Computed values

Compound  Space group  Method  Result  experiment
rhombohedral ZnGeP₂S₆  R3  r2SCAN+D4  mass per unit volume 2.93 g/cm³; energy relative to competing phases 91 meV/atom  -
rhombohedral tungsten sulfoselenide  R3m  r2SCAN+rVV10  mass per unit volume 8.46 g/cm³; energy relative to competing phases 8 meV/atom; cohesion energy 5.48 eV/atom  -
rutile-type zirconium dioxide  P4₂/mnm  GGA-PBEsol  mass per unit volume 5.37 g/cm³  ZrO2 (phase not stated): density 6.1 g/cm³ (structural zirconia ceramic)
NaBaV3O9  P-6c2  r2SCAN+rVV10  mass per unit volume 3.27 g/cm³; energy relative to competing phases 70 meV/atom; cohesion energy 5.81 eV/atom  -
trigonal calcium metatantalate  P-31m  r²SCAN  mass per unit volume 6.91 g/cm³; cohesion energy 7.14 eV/atom  -
orthorhombic Os₂TcZr₃  Immm  r²SCAN  mass per unit volume 11.89 g/cm³; energy relative to competing phases -4 meV/atom; cohesion energy 7.19 eV/atom; electronic density of states at the Fermi level N(EF) 0.30 per eV per atom  -
tetragonal TaZrCN  P4/mmm  r²SCAN  mass per unit volume 10.68 g/cm³; cohesion energy 7.74 eV/atom; electronic density of states at the Fermi level N(EF) 0.32 per eV per atom  -
β-zirconium nitride chloride  -  r2SCAN+rVV10  mass per unit volume 4.50 g/cm³; energy relative to competing phases -194 meV/atom; cohesion energy 6.22 eV/atom  -
orthorhombic OsRuGe₂Si  Pbcn  r2SCAN+rVV10  mass per unit volume 10.51 g/cm³; energy relative to competing phases 4 meV/atom; cohesion energy 5.98 eV/atom  -
cubic hafnium phosphide  Fm-3m  GGA-PBEsol  mass per unit volume 10.00 g/cm³; electronic density of states at the Fermi level N(EF) 0.41 per eV per atom  HfP (hexagonal, P63/mmc): density 9.78 g/cm³ (theoretical density)
NaMgVO4  Cmcm  r²SCAN  mass per unit volume 3.25 g/cm³; energy relative to competing phases 6 meV/atom; cohesion energy 5.35 eV/atom  -
orthorhombic Bi₄O₇  Pna2₁  r2SCAN+rVV10  mass per unit volume 9.43 g/cm³; energy relative to competing phases 8 meV/atom; cohesion energy 3.99 eV/atom  -
orthorhombic Sn₂CuLa  Cmcm  r²SCAN  mass per unit volume 7.46 g/cm³; energy relative to competing phases 2 meV/atom; cohesion energy 4.19 eV/atom; electronic density of states at the Fermi level N(EF) 0.25 per eV per atom  -
Sc2(CN2)3  C2/m  r²SCAN  mass per unit volume 2.34 g/cm³; energy relative to competing phases 7 meV/atom; cohesion energy 6.28 eV/atom  -
rhombohedral ThYSb₂  R-3m  r²SCAN  mass per unit volume 7.53 g/cm³; energy relative to competing phases 3 meV/atom; cohesion energy 5.04 eV/atom; electronic density of states at the Fermi level N(EF) 0.44 per eV per atom  -
cubic Ru₄ThP₁₂  Im-3  r²SCAN  mass per unit volume 6.36 g/cm³; energy relative to competing phases -16 meV/atom; cohesion energy 5.00 eV/atom  -
tetragonal PdNa₂P₂  P4/mbm  r2SCAN+rVV10  mass per unit volume 4.07 g/cm³; cohesion energy 3.33 eV/atom; electronic density of states at the Fermi level N(EF) 0.31 per eV per atom  -
NaPb4S5  I4/m  GGA-PBEsol  mass per unit volume 6.87 g/cm³; electronic density of states at the Fermi level N(EF) 0.36 per eV per atom  -
Th2IrReI2  R3m  r²SCAN  mass per unit volume 9.28 g/cm³; energy relative to competing phases 209 meV/atom; cohesion energy 5.74 eV/atom; electronic density of states at the Fermi level N(EF) 0.54 per eV per atom  -
orthorhombic distrontium cuprate  Immm  vdW-DF-cx  mass per unit volume 5.55 g/cm³; energy relative to competing phases -34 meV/atom  -
Zr3CdN  Pm-3m  r2SCAN+rVV10  mass per unit volume 7.36 g/cm³; cohesion energy 5.74 eV/atom; electronic density of states at the Fermi level N(EF) 0.52 per eV per atom  -
elpasolite Cs2LiYCl6  Fm-3m  r2SCAN+rVV10  mass per unit volume 3.41 g/cm³; energy relative to competing phases -28 meV/atom; cohesion energy 4.08 eV/atom  density 3.31 g/cm³
monoclinic SnCu₂Cs₂S₄  C2  r²SCAN  mass per unit volume 3.84 g/cm³; energy relative to competing phases 30 meV/atom; cohesion energy 3.52 eV/atom  -
NaSbBr2F2  P-1  r²SCAN  mass per unit volume 3.78 g/cm³; cohesion energy 3.19 eV/atom  -